rhombohedral YOF, interstitial Pt atom by DFT-r2SCAN -> nearest-neighbour distance d_NN of Pt (neighbour: O), charge +4 2.07 Å, nearest-neighbour distance d_NN of Pt (neighbour: O), charge +3 2.08 Å, nearest-neighbour distance d_NN of Pt (neighbour: O), charge +2 2.07 Å, nearest-neighbour distance d_NN of Pt (neighbour: O), charge 0 2.07 Å
shorted FeCAP made of (001)-oriented Pca21 HfO2 and (111)-oriented, titanium-terminated TiN electrodes, 8 cation planes thick, rock-salt TiN strained to fit the film, abrupt single-domain model, polarization counted from cubic fluorite, with 1/2 O added for each outermost cation at its top interface, polarized toward the top interface by RPBE on r²SCAN+rVV10 geometries (remark: the same calculation in HSE06 missed its lab check) -> Schottky barrier for electrons Φ_Bn (P away from the contact) 1.01 eV, electron barrier Φ_e at the interface with positive bound polarization charge 0.84 eV, φ_Bp at the interface where P points from the electrode into the film 3.54 eV, depth of the valence-band maximum below the electrode Fermi level (P toward the interface) 3.71 eV
acac* + H2O* → Hacac* + OH* on Ir(100), Hacac: acetylacetone (enol), acac: acetylacetonate by rev-vdW-DF2 (remark: this method missed its lab check) -> activation energy relative to the separately adsorbed reactants 0.58 eV
amorphous In-Ga-Zn oxide (In:Ga:Zn = 1:1:2), O atom (neighbours Ga at 1.85 Å (which has 4 O), Zn at 1.92 Å (5 O), In at 2.04 Å (5 O); 3.28 Å from the defect) at an O vacancy (charge 0; the missing O was bonded to 1 In, 1 Ga and 2 Zn; nearest metals Ga at 1.6 Å, In at 1.6 Å, Zn at 2.7 Å, Zn at 2.9 Å and Ga at 3.1 Å) by LAK ΔSCF on r²SCAN geometries (remark: not checked against measurements; a learned potential made the glass) -> O 1s core-level binding energy shift relative to the O average in the defect-free film -0.10 eV
the reaction Ru(CH2CHCHCH2)(PhEt)* → Ru(PhEt)* + CH2CHCHCH2* on Ru(0001) precovered with 1.3 PhEt per nm², 1.59 nm² cell, PhEt: ethylbenzene by r²SCAN+rVV10//rev-vdW-DF2 (remark: the same calculation in rev-vdW-DF2 missed its lab check on clean surfaces' barriers; the barrier may be far too high, as the path may not begin at the reactant's lowest pose; DFT didn't follow the whole path) -> transition-state energy relative to the gas-phase reactant -2.57 eV, change in transition-state energy from the clean surface, with both energies relative to the gas 0.88 eV
α-Ga2O3 (R-3c) with 1.56 at.% of the Ga sublattice occupied by Ta (6.5×10^20 cm^-3), neutral dopant array, unrelaxed cell (undoped r2SCAN lattice), site symmetry 1, SOC off by LAK on r²SCAN geometries (remark: not checked against measurements; another form is close in energy, and other methods may prefer it) -> electron Fermi energy (E_F − E_c) with the donors replaced by host atoms and their electrons compensated by jellium 0.865 eV
the reaction Co(tmeda)* → Co(CH3N(CH2)CH2CH2N(CH3)CH3)* + H* on Al/Co-terminated CoAl(110) precovered with 5.5 AlCl per nm², 0.91 nm² cell, tmeda: tetramethylethylenediamine by RPBE//rev-vdW-DF2 (remark: it binds differently on the clean surface) -> change in transition-state energy from the clean surface, with both energies relative to the gas 1.45 eV
monoclinic ZrO2 in P21/c, Al on Zr's site next to interstitial F, charge -1, spin 1/2, about C1 symmetry, nucleus: O with 3 Zr at 2.05 to 2.11 Å, 4.6 Å from the atom with the most spin by DFT-HSE06 (remark: this charge is never the stable one) -> smallest-magnitude principal value of the ¹⁷O hyperfine tensor -1.29 MHz, ¹⁷O HFC principal value A_ii (second largest in magnitude) -1.48 MHz, ¹⁷O HFC principal value A_ii (greatest in magnitude) -10.2 MHz, core correction A_1c to the ¹⁷O Fermi-contact hyperfine coupling 2.37 MHz
cuprite Cu2O, Zn–Zn complex (Zn_Cu–Zn_Cu), charge 0, atom: O with 3 Cu at 1.82 to 1.89 Å and 1 Zn at 1.96 Å, 2.0 Å from the defect by DFT-r2SCAN -> O Bader charge q (ground state) -1.13 e, Bader charge difference Δq of O (defective minus pristine crystal) -0.03 e
Ni in place of one Si atom 5.0 Å below the Si/Ti-terminated TiSi(210) surface, axes b < c < a by RPBE on rescaled rev-vdW-DF2 geometries (remark: the same calculation in rev-vdW-DF2 missed its lab check on pure metals) -> substitution energy E_sub (Ni from FM bulk Ni, Si to bulk Si) 0.79 eV
SiH3Cl adsorbed on Co/Si-terminated CoSi(100) precovered with 13.7 Si per nm², 1.17 nm² cell by RPBE//rev-vdW-DF2 (remark: the same calculation in rev-vdW-DF2 missed its lab check on clean surfaces; it may split as it lands; it binds differently on the clean surface) -> change in adsorbate binding energy from the clean surface (positive = weakened, negative = strengthened) 0.92 eV
PtAl2 in Fm-3m, Cr on Al's site, rich limits set by the pure elements or spontaneous vacancies, ignoring other compounds by PBEsol on r²SCAN geometries (remark: not checked against measurements) -> dissolution energy of Cr from bulk Cr (Pt-rich) 0.75 eV, dissolution energy of Cr from bulk Cr (Al-rich) 2.05 eV
wurtzite AlN in No. 186, Au substituting for Al, charge +1, spin 3/2, about C3v symmetry, nucleus: Al with 4 N at 1.88 to 1.89 Å, 3.14 Å from the atom with the most spin, mean of 3 alike by DD-PBE0 on HSE06 geometries (remark: the isotropic part lacks core polarization) -> a_iso(²⁷Al) -2.95 MHz, ²⁷Al anisotropic hyperfine constant b (A∥ = a + 2b) 0.44 MHz
V_O near the orthorhombic HfO2(100)/amorphous SiO2 interface, 1.9 Å deep in the a-SiO2 layer measured from interface 1, bonded to 2 Si by DFT-r2SCAN (remark: one site in one model; shallow levels aren't counted; the defect moves or rebonds away from this site) -> stable charge state with the Fermi level at the VBM of orthorhombic HfO2 2 e, favored charge state at E_F = E_C of orthorhombic HfO2 0.00 e
hydroxylated α-Al2O3(0001), with 15.3 bridging OH per nm², O atom (in C4H10AlO4; bonded to O and C) of the adsorbed product of the step O-AlMe(OiPr)* + O3 → O-AlMe(OCMe2-OOOH)* (earlier: AlMe2(OiPr) monomer binds at O-H and loses Me as CH4), coverage 0.73 per nm² by HSE06 ΔSCF on r²SCAN+rVV10 geometries (remark: not checked against measurements; the product may have lower forms; less sure, as electrons probably drifted into a level that the hole pulls down) -> ΔBE(O 1s) vs. O bonded to O in O3(g) -4.18 eV
H-covered Ge(111) with one adatom bound to each topmost Ge, etch step (*Ge)GeH2Cl + HF(g) + H2O(g) → *GeH + GeH2ClF(g) + H2O(g) (HF breaking the last Ge-Ge back bond, with H2O as the proton's relay), A_cell = 1.25 nm² by r²SCAN+rVV10 (remark: its k-points omit Γ, so the gap may be too wide) -> position of the slab's highest filled level prior to reaction, with the vacuum level set to zero -4.93 eV, pre-reaction lowest unoccupied energy level of the slab with respect to vacuum -3.44 eV, highest occupied eigenvalue of the reacted slab, referenced to the vacuum level, with no gas-phase products present -4.69 eV, bottom of the slab's unoccupied states relative to vacuum at the end of the step, with any evolved gas removed -3.20 eV
amorphous gallium zinc oxide with an atomic Ga:Zn ratio of 1:1, O atom (bonded to 3 Ga and 1 Zn; 3.32 Å from the defect) at an O vacancy (charge +2; the missing O was bonded to 2 Ga and 1 Zn; nearest metals Zn at 1.8 Å, Ga at 2.0 Å, Ga at 2.4 Å, Ga at 3.0 Å and Zn at 3.2 Å) by LAK on r²SCAN geometries (remark: such values missed their lab check; a learned potential made the glass) -> ¹⁷O quadrupolar coupling constant C_Q 2.68 MHz
amorphous In-Ga oxide (In:Ga = 3:1), O atom (bonded to 2 In and 1 Ga at 1.82 to 2.13 Å), defect-free, quenched sample 7 by HSE06 on r²SCAN geometries (remark: such values missed their lab check; a learned potential made the glass) -> ¹⁷O quadrupolar coupling constant C_Q 5.62 MHz
amorphous 1:3:6 indium-gallium-zinc oxide, metal atom (of those within 4 Å) whose 1s level changes most at interstitial H (charge +1) by LAK on r²SCAN geometries (remark: such values missed their lab check; a learned potential made the glass; some sites aren't minima in HSE06; some sites include a lasting rearrangement of the glass) -> zinc-67 quadrupolar coupling magnitude C_Q averaged across 22 sites where the atom is zinc 30.3 MHz, 22-site minimum of the magnitude of C_Q = eQV_zz/h for Zn-67 where the atom in question is Zn 2.5 MHz, 22-site maximum of the magnitude of C_Q = eQV_zz/h for Zn-67 where the atom in question is Zn 56.0 MHz, 1σ variation over 22 Zn sites in the unsigned ⁶⁷Zn NMR quadrupolar coupling C_Q 14.6 MHz, average of abs(C_Q) for zinc-67 over the 4 sites where it is bound to 3 O 54.7 MHz, average of abs(C_Q) for zinc-67 over the 15 sites where it is bound to 4 O 26.8 MHz
vapor-phase conversion of W(CO)5 into WHBr(CO)5 via HBr oxidative addition by ωB97X-D3(BJ) -> molar entropy of the transition structure for elementary step 2 of 2 on the singlet PES relative to the separated reactants (298 K, 1 bar) -133.5 J/(mol K), ZPE contribution to ΔH‡ referenced to infinitely separated reactants (singlet channel, step 2 of 2) -2.2 kJ mol⁻¹
the reaction AlH(CH3)2I* → AlH(CH3)I* + CH3* on Al/Cu-terminated θ-CuAl2(101) by rev-vdW-DF2 (remark: this method puts whole depositions too far uphill; a bond is so stretched that an adsorbate may be little more than its pieces) -> Δ_rE for separately adsorbed species 0.01 eV
amorphous Al2O3 with an amorphous HfO2 overlayer, O atom (bonded to 3 Al at 1.73 to 1.94 Å; 3.7 Å from the defect's centre; 3.7 Å into the amorphous Al2O3 from the interface) at interstitial H (charge -1; 4.7 Å into the amorphous Al2O3 from the interface) in a stack by r²SCAN ΔSCF on HSE06 geometries (remark: atoms' shifts narrowly missed their lab check; one small model of the interface; not converged with the cell's size) -> O 1s binding energy shift with respect to the same atom without the defect -0.45 eV
grain boundary diffusion of Mg along the Σ3(112)[1-10] symmetric tilt boundary of fcc Al by DFT-r2SCAN (remark: this method missed its lab check; may depend on the cell's width) -> diffusion barrier of the Mg interstitial or interstitialcy along [1-10] 0.81 eV
H/Si(100)-(2×1) with one H at each end of every dimer, reaction Si-H* + Ga(NMe2)3 → Si-Ga(NMe2)2* + HNMe2 (ligand exchange on a hydrogen-ended surface), A_cell = 1.18 nm² by rev-vdW-DF2//r²SCAN+rVV10 (remark: not checked against measurements) -> E_a (from the adsorbed state) 0.60 eV, energy of the transition state with respect to the infinitely separated reactants -0.08 eV, E(TS) − E(adsorbed products) 1.54 eV, largest energy rise from any state to any later state along the reaction coordinate, including product desorption 0.87 eV
amorphous indium gallium oxide with an atomic In:Ga ratio of 2:1, O atom (bonded to 3 In and 1 Ga; 3.55 Å from the defect) at an O vacancy (charge 0; the missing O was bonded to 2 In and 1 Ga; nearest metals Ga at 1.6 Å, In at 1.9 Å, In at 2.6 Å, Ga at 3.1 Å and In at 3.6 Å) by HSE06 on r²SCAN geometries (remark: such values missed their lab check; a learned potential made the glass) -> ¹⁷O quadrupolar coupling constant C_Q -2.19 MHz
4H-SiC in No. 186, Al substituting for C, h configuration on the C sublattice, M(q = +1) = 2 μ_B, M(q = 0) = 1 μ_B by DD-r²SCAN (remark: the same atoms are lower as another defect; the spin is unsure; such values missed their lab check) -> emission FWHM at 0 K for electron capture in charge state +1 0.39 eV, full width at half maximum of the emission band at 0 K for hole capture at charge 0 0.39 eV
near-interface C interstitial in the nitrided SiO2/4H-SiC(11-20) stack, distance 0.9 Å into a-SiO2 from interface 2, bonding: 1 N (q = +2), 1 H + 1 O + 2 Si (q = -2) by DFT-HSE06 (remark: one site in one model; this method missed its lab check) -> a_iso (17O, atom with the most spin, q = +1) -30.8 MHz
Au_3/(2×1)-O/Mo(110) (θ_O = 0.5 ML, O at 3-fold hollow sites), no chemical reaction with the support by DFT-PBEsol (remark: the same calculation in r2SCAN+rVV10 missed its lab check) -> energy difference between heaped or upright and flat-lying structures (former minus latter) 0.74 eV
the gas-phase protolysis MoF6 + HBr → MoBrF5 + HF by PBE0-D3(BJ)//ωB97X-D3(BJ) (remark: the same calculation in ωB97M-V missed its lab check on transition metals' reaction enthalpies) -> molar reaction enthalpy Δ_rH at T = 298 K 22.6 kJ mol⁻¹
the aqueous cleavage of the B-O bond of BF2-OSi(OH)3 (a cluster model of borosilicate glass) by H3PO4 with H3O⁺, 3 further explicit waters, etchant at 1 mol/L, its parts already together, associative path by B3LYP-D4/C-PCM (remark: this method missed its lab check) -> free energy difference at 25 °C between the two points that fix the ωB97M-V barrier (upper minus lower) 59.7 kJ mol⁻¹
O vacancy with added H near the interface of SiO2 on Si0.75Ge0.25(001) strained to Si, Si0.75Ge0.25 side of interface 1, d = 0.3 Å by DFT-r2SCAN (remark: one site in one model; not checked against measurements) -> H binding energy (positive if bound) relative to interstitial H 8.3 Å into Si0.75Ge0.25, Fermi level at the Si0.75Ge0.25 VBM 1.09 eV, binding energy of H (positive for bound) referenced to the H interstitial 8.3 Å deep in Si0.75Ge0.25, E_F at midgap of Si0.75Ge0.25 1.01 eV, E_bind(H) w.r.t. H_i 8.3 Å into Si0.75Ge0.25, positive if bound, E_F at CBM(Si0.75Ge0.25) 0.83 eV
TiN in No. 225, [11-2]-oriented open step on the nitrogen-terminated (111) face, no reconstruction, monolayer-high by DFT-PBEsol (remark: the same calculation in r2SCAN+rVV10 missed its lab check; may include a rearrangement that the flat terrace's cell can't make; the unreconstructed terrace may be unstable against steps) -> isolated-step energy per unit length (extrapolated from terrace widths of 4.5 to 13.4 Å) -383.3 meV/Å